Formula, Symmetry, Case, Theory, Remark, Result
NpAl3, Pm-3m, "La substituting for Np, 1 in 8", HSE06, -, net spin magnetisation per cell 4 μB; largest local spin magnetic moment μ_spin 3.839 μB
TiMoGe4, -, "(110) film, about 8 Å thick (on the ordered crystal's own axes), with Si for the outermost Ge", LDA, -, workfunction 4.53 eV
Cs₄ZnAs₂, "R-3m, #166", -, PET-OMat-S (machine-learned potential), -, cell volume per atom 47.4 A^3/atom
In₂PAs, "P3m1, #156", "neutral vacancy on the In sublattice, 36-atom cell, chemical potentials of the pure elements", PBEsol, -, formation energy 1.40 eV
Ga₂SeS, -, nanosheet, HISS, -, calculated largest energy gap near the Fermi level 3.374 eV; calculated gap between the highest occupied and lowest unoccupied levels 3.374 eV
Hf4MnRh3, P4/mmm, -, PBEsol, without LO-TO splitting, top zone-centre optical mode 227 cm-1
CuInSn, R-3m, "neutral H interstitial, 24-atom cell", HISS, -, electronic density of states near the Fermi level (within about 0.4 eV) 0.280 states/eV per atom
Zr₃AlC₂ MAX phase, -, "Bi-on-Zr substitution (6-fold site), 1/18 substitution", r²SCAN-L, doubtful: it includes the strain energy of another functional's geometry, substitution energy 7.14 eV
Si3C2Ge, Cm, "(010) surface, 7.8 Å film", r²SCAN, -, electronic density of states near the Fermi level (within about 0.2 eV) 0.292 states/eV per atom
Mg2NiGa3, Cmcm, "(010) surface, 8.5 Å film", PBEsol, doubtful, electronic density of states near the Fermi level (within about 0.2 eV) 0.392 states/eV per atom
MgCu₃Ga₂(10-10), "P6₃/mmc, #194", 10.8 Å thick film, r²SCAN, -, calculated bandgap energy 0.00 eV
Hf₂ZrS₄Se₂, "Cm, #8", -, rVV10, doubtful, average electron effective mass 0.58 mₑ
ZnScAlSnN₄, "Pm, #6", -, LDA, -, cell volume per atom 12.6 A^3/atom
NbNi₂, "P6₃/mmc, #194", "neutral vacancy on the Ni sublattice (site 1 of 2), supercell of 36 atoms", PBEsol, -, electronic density of states near the Fermi level (within about 0.4 eV) 1.306 states/eV per atom
NiAu2In, I4/mmm, "(100) surface, 8.1 Å film", HISS, -, calculated bandgap energy 0.00 eV
Al₇BSb₈, "Imm2, #44", -, HSEsol, -, hole effective mass (harmonic mean over directions) 0.335 mₑ